crystal	space group	system	functional	remark	result
La<sub>3</sub>PdGa<sub>3</sub>Ge<sub>2</sub>	P-62m	Bi<sub>Ge</sub>, 16.7% Bi doping	DFT (r2SCAN)	-	density of states within about 0.4 eV of the Fermi level 0.448 states/eV per atom
TiFe<sub>4</sub>Au	F-43m	W<sub>Ti</sub>, sublattice concentration 1/4	LAK	doubtful	density of states within about 0.4 eV of the Fermi level 0.649 states/eV per atom; spin polarisation near the Fermi level -34.77 %; net spin moment of the cell 36.33 μB; largest spin moment on one atom 2.781 μB
CoSi<sub>4</sub>	P3<sub>1</sub>21	V<sub>Si</sub><sup>0</sup> (site 2 of 3), supercell of 30 atoms	HISS	doubtful: the average over energy may be far from the value at the Fermi level itself, and can even change the other way	density of states within about 0.4 eV of the Fermi level 0.171 states/eV per atom
VHf<sub>4</sub>TaC<sub>6</sub>	P1	Va<sub>Hf</sub><sup>0</sup> (site 4 of 4), supercell of 36 atoms	HISS	-	density of states within about 0.4 eV of the Fermi level 0.148 states/eV per atom
MnPtCu<sub>2</sub>	I4/mmm	-	OFR2	-	density of states within about 0.4 eV of the Fermi level 0.391 states/eV per atom; spin polarisation near the Fermi level -11.30 %; largest spin moment on one atom 3.821 μB
Hf<sub>5</sub>NbN<sub>6</sub>	P-6m2	H<sub>i</sub><sup>0</sup>, supercell of 48 atoms	r2SCAN+SOC	-	density of states within about 0.4 eV of the Fermi level 0.228 states/eV per atom
MgZr<sub>2</sub>Ti	P4/mmm	Zr<sub>Ti</sub><sup>0</sup>, supercell of 36 atoms	DFT (r2SCAN)	-	density of states within about 0.4 eV of the Fermi level 0.851 states/eV per atom
SrTaIr	P4/nmm	Sr<sub>Ta</sub><sup>0</sup>, supercell of 24 atoms	DFT (r2SCAN)	-	density of states within about 0.4 eV of the Fermi level 0.773 states/eV per atom
BaSrPt	P3m1	V<sub>Sr</sub><sup>0</sup>, supercell of 27 atoms	DFT-PBEsol	-	density of states within about 0.4 eV of the Fermi level 0.511 states/eV per atom
LaAg4Sn	F-43m	neutral Sn vacancy, 24-atom cell	hybrid DFT (HSE06)	-	density of states within about 0.4 eV of the Fermi level 0.137 states/eV per atom
TaNb<sub>2</sub>WS<sub>8</sub>	Imm2	V<sub>S</sub><sup>0</sup> (site 3 of 4), supercell of 24 atoms	TASK	-	density of states within about 0.4 eV of the Fermi level 0.353 states/eV per atom
Sr<sub>2</sub>Ca<sub>6</sub>IrPd	Fm-3m	-	HLE17	-	density of states within about 0.4 eV of the Fermi level 0.776 states/eV per atom
2H-NbSe<sub>2</sub>	-	Bi<sub>Se</sub>, sublattice concentration 1/36	BEEF-vdW	doubtful: the cells may differ in a second way, such as a distortion that only some of them made, so their differences needn't come from the stated change	density of states within about 0.4 eV of the Fermi level 0.698 states/eV per atom
HfTaSSe<sub>3</sub>	P3m1	Ta<sub>i</sub><sup>0</sup>, supercell of 24 atoms	HSEsol	-	density of states within about 0.4 eV of the Fermi level 0.351 states/eV per atom
U<sub>2</sub>AsN<sub>2</sub>	P-3m1	Si<sub>As</sub>, 16.7% Si doping	mBEEF	-	density of states within about 0.4 eV of the Fermi level 1.403 states/eV per atom; spin polarisation near the Fermi level 91.85 %; net spin moment of the cell 17 μB; largest spin moment on one atom 1.557 μB
SrRh<sub>6</sub>GeAs<sub>3</sub>	P-6m2	Sr<sub>i</sub><sup>0</sup>, supercell of 33 atoms	DFT (r2SCAN)	-	density of states within about 0.4 eV of the Fermi level 0.431 states/eV per atom